Within r2SCAN+rVV10, triclinic C12H15ClN4O8 [P-1, triclinic] is found to have a 2p-projected electron count per N site in the occupied bands of 2.2, a barycentre of the filled part of the N 2p band referenced to the valence band edge Ev of -7.43 eV, a 3p-projected electron count per Cl site in the occupied bands of 5.1 and a barycentre of the filled part of the Cl 3p band referenced to the valence band edge Ev of -2.41 eV.